According to DFT-r2SCAN, the point defect Eu_Sr (next to 4 Rh and 4 Si) in Sr2Rh2GeSi (space group P4mm, tetragonal) (on 1 of 8 sublattice sites) has an electronic density of states near the Fermi level (within about 0.4 eV) of 0.668 states/eV per atom, a DOS spin polarization near EF of 31.14 %, a total magnetization of the cell of 7.096 μB and a largest atomic spin magnetic moment of 6.557 μB.